Calculated properties

Calculations on a Si atom (bonded to 4 O at 1.59 to 1.66 Å; 5.0 Å into the amorphous SiO2 from the electrode's outer plane) in a stack of amorphous SiO2 film between (111)-oriented platinum electrodes with r2SCAN ΔSCF (remark: atoms' shifts narrowly missed their lab check; one small model of the interface; the stack has a lower, rebuilt form; the oxide's binding energies are probably too high) yield a Fermi-level-referenced Si 2p binding energy (calibrated with one measured line) of 102.87 eV. Calculations on an added Si atom (bonded to 2 O at 1.66 to 1.78 Å and 2 Ti at 2.50 to 2.54 Å; 2.0 Å into the orthorhombic Hf0.5Zr0.5O2 from the electrode's outer plane that the polarization points towards) at Si on Hf's site (2.0 Å into the orthorhombic Hf0.5Zr0.5O2 from the electrode's outer plane that the polarization points towards) in a stack of TiN(111)/o-Hf0.5Zr0.5O2/TiN(111) capacitor with 5.6 excess O atoms/nm² with PBEsol ΔSCF on r2SCAN geometries (remark: atoms' shifts narrowly missed their lab check; one small model of the interface; the oxide has a head-to-head domain wall; includes a wider rearrangement of the stack; atoms move off their sites; the oxide's binding energies are probably too high) yield a Fermi-level-referenced Si 2p binding energy (calibrated with one measured line) of 100.25 eV.